DFT results

| Formula | Case | Theory | Remark | Shortest adsorbate–surface Cl–W distance [Å] | Cl-W bond length to surface (max) [Å] | z − z(top heavy atom of the adsorbate-free surface) [Å] |
|---|---|---|---|---|---|---|
| clean W(110) | Cl atom (bonded to 3 W of the surface; one of 2 alike) of reacted BCl3 (split into BCl (on W) and 2 × Cl (on W)), coverage 0.88 per nm² | r2SCAN+rVV10 | other products may be lower | 2.46 | 2.61 | 1.9 |